Relaxed structures from a DFT study of a vacancy of Ga next to a vacancy of P in GaP (F-43m)

They can include metastable forms, forms that only their symmetry keeps from distorting, and reference structures, such as a clean host or a free molecule. Many lattices were held, and may come from another functional. Learned potentials proposed many of the starting structures, and made any amorphous part.

A supercell with the defect (107 Ga and 107 P atoms, charge -2), relaxed in r2SCAN:
214
Lattice="0 0 16.3558 0 16.3559 0 -16.3559 0 0" pbc="T T T"
Ga -8.178 2.714 -0.001
Ga -10.905 5.442 0.008
Ga -0.036 5.408 0.007
Ga -13.649 8.172 0.001
Ga -8.169 8.171 -0.001
Ga -2.721 8.179 0.002
Ga -5.441 10.911 0.009
Ga -0.003 10.937 0.003
Ga -8.184 13.624 0.005
Ga -10.921 16.345 0.011
Ga -5.454 16.333 0.023
Ga -13.662 2.619 0.103
Ga -2.656 13.698 0.093
P -15.122 1.223 1.216
P -1.383 3.913 1.222
P -1.238 15.129 1.227
P -4.039 1.324 1.321
P -9.544 1.359 1.367
P -12.268 4.083 1.358
P -6.804 4.074 1.358
P -15.009 6.788 1.355
P -9.536 6.812 1.362
P -4.074 6.79 1.352
P -12.28 9.537 1.363
P -6.807 9.533 1.363
P -1.361 9.545 1.362
P -14.999 12.297 1.359
P -9.55 12.26 1.367
P -4.084 12.272 1.361
P -12.291 14.993 1.362
P -6.83 14.978 1.378
Ga -13.706 0.062 2.648
Ga -16.285 2.636 2.63
Ga -2.697 5.344 2.629
Ga -0.072 13.709 2.646
Ga -10.915 2.72 2.73
Ga -5.404 2.697 2.678
Ga -13.636 5.432 2.725
Ga -8.169 5.441 2.72
Ga -10.909 8.176 2.721
Ga -5.436 8.163 2.719
Ga -0.006 8.167 2.717
Ga -13.654 10.924 2.708
Ga -8.177 10.901 2.724
Ga -2.723 10.917 2.727
Ga -10.927 13.642 2.714
Ga -5.442 13.623 2.733
Ga -2.656 16.263 2.658
Ga -8.184 16.351 2.732
P -1.357 1.349 4.049
P -1.373 6.765 4.041
P -12.283 1.349 4.074
P -6.793 1.358 4.07
P -15.016 4.071 4.063
P -9.536 4.084 4.087
P -4.072 4.067 4.067
P -12.272 6.811 4.084
P -6.808 6.808 4.085
P -15 9.539 4.082
P -9.543 9.537 4.088
P -4.083 9.534 4.086
P -12.277 12.268 4.088
P -6.816 12.261 4.095
P -1.352 12.281 4.074
P -14.999 14.997 4.059
P -9.55 14.989 4.096
P -4.084 14.995 4.084
Ga -10.921 0.004 5.447
Ga -13.64 2.72 5.426
Ga -8.164 2.718 5.438
Ga -2.701 2.695 5.421
Ga -16.354 5.437 5.43
Ga -10.906 5.448 5.445
Ga -5.433 5.438 5.432
Ga -13.635 8.18 5.444
Ga -8.174 8.175 5.447
Ga -2.717 8.155 5.428
Ga -10.911 10.909 5.446
Ga -0.009 10.915 5.441
Ga -13.654 13.648 5.431
Ga -2.723 13.629 5.439
Ga -5.441 16.347 5.444
Ga -0.003 16.353 5.419
Ga -5.444 10.901 5.454
Ga -8.177 13.632 5.455
P -14.998 1.359 6.807
P -9.533 1.359 6.811
P -4.081 1.361 6.81
P -12.275 4.084 6.804
P -6.804 4.085 6.807
P -1.363 4.081 6.805
P -15.001 6.812 6.807
P -9.541 6.813 6.811
P -4.083 6.808 6.809
P -12.271 9.542 6.814
P -6.813 9.54 6.816
P -1.368 9.543 6.813
P -15 12.274 6.817
P -9.543 12.267 6.818
P -4.083 12.27 6.822
P -12.28 14.993 6.819
P -6.807 14.993 6.822
P -1.361 14.994 6.811
Ga -13.649 -0.001 8.184
Ga -8.169 0.001 8.184
Ga -10.908 2.725 8.167
Ga -5.444 2.719 8.175
Ga -0.001 2.719 8.17
Ga -2.721 5.442 8.171
Ga -13.632 5.451 8.17
Ga -8.172 5.45 8.17
Ga -10.904 8.181 8.175
Ga -5.443 8.181 8.175
Ga 0.001 8.184 8.172
Ga -13.635 10.911 8.176
Ga -8.174 10.909 8.18
Ga -2.717 10.928 8.2
Ga -10.909 13.635 8.179
Ga -5.436 13.637 8.193
Ga -0.006 13.639 8.189
Ga -2.721 16.354 8.177
P -12.266 1.357 9.541
P -1.361 1.363 9.546
P -14.992 4.083 9.541
P -9.544 4.089 9.532
P -4.088 4.089 9.543
P -12.271 6.817 9.539
P -6.812 6.819 9.536
P -1.366 6.818 9.538
P -15.001 9.549 9.544
P -9.541 9.544 9.542
P -4.083 9.547 9.547
P -12.272 12.272 9.545
P -6.808 12.271 9.548
P -9.536 14.994 9.544
P -6.801 1.363 9.554
P -1.373 12.315 9.591
P -15.009 15.001 9.567
P -4.074 15.004 9.566
Ga -5.428 0.008 10.937
Ga -13.623 2.723 10.909
Ga -8.185 2.723 10.899
Ga -2.747 2.701 10.905
Ga -16.345 5.463 10.893
Ga -10.903 5.454 10.902
Ga -5.455 5.452 10.903
Ga -13.632 8.186 10.904
Ga -8.172 8.186 10.906
Ga -2.721 8.185 10.914
Ga -16.354 10.926 10.918
Ga -10.906 10.91 10.908
Ga -5.433 10.924 10.918
Ga -13.637 13.631 10.924
Ga -8.17 13.636 10.914
Ga -10.905 16.348 10.914
Ga -0.036 16.349 10.948
Ga -2.697 13.727 11.012
P -14.961 1.316 12.289
P -9.541 1.362 12.269
P -4.07 1.369 12.318
P -12.258 4.085 12.271
P -6.837 4.101 12.255
P -1.387 4.097 12.259
P -14.992 6.815 12.273
P -9.544 6.824 12.266
P -4.088 6.813 12.266
P -6.804 9.549 12.271
P -12.275 9.552 12.271
P -1.363 9.551 12.275
P -15.016 12.292 12.285
P -9.536 12.269 12.272
P -4.072 12.289 12.289
P -12.268 14.997 12.272
P -6.804 14.998 12.281
P -1.384 15.134 12.442
Ga -16.184 2.88 13.476
Ga -8.178 0 13.642
Ga -10.913 2.706 13.65
Ga -5.471 2.744 13.611
Ga -13.623 5.447 13.632
Ga -8.185 5.456 13.633
Ga -10.908 8.189 13.631
Ga -5.444 8.181 13.636
Ga -0.001 8.186 13.637
Ga -13.64 10.93 13.635
Ga -8.164 10.917 13.637
Ga -10.915 13.626 13.636
Ga -2.747 5.45 13.655
Ga -2.701 10.935 13.66
Ga -16.285 13.726 13.719
Ga -5.404 13.677 13.658
Ga -13.662 16.253 13.737
Ga -2.642 0.311 13.952
P -12.273 1.354 15.002
P -6.809 1.359 14.997
P -4.07 4.037 14.987
P -14.961 4.068 15.04
P -9.541 4.086 14.994
P -12.266 6.815 14.998
P -6.801 6.802 14.993
P -1.361 6.81 14.993
P -14.998 9.549 14.997
P -9.534 9.545 14.997
P -4.081 9.546 14.994
P -12.282 12.281 15.007
P -6.793 12.285 14.998
P -1.357 12.307 15.007
P -9.544 14.989 14.997
P -4.039 15.033 15.032
P -15.122 15.139 15.133
Ga -2.64 2.404 16.043
Ga -5.428 5.418 16.348
Ga -13.706 13.708 16.293
Ga -10.921 10.909 16.351
